With r²SCAN+D3(BJ), we obtain for Br6 K2 Ru1 (space group #12) a largest spin moment on one atom of 1.501 μB. Calculations on thallium manganese trichloride (space group #62) with PBEsol+SOC yield a largest spin moment on one atom of 4.439 μB and a largest orbital moment on one atom, in size of 0.003 μB. As measured, TlMnCl3 (phase not stated) has an ordered moment of 4.7 μB (for Mn, 77 K).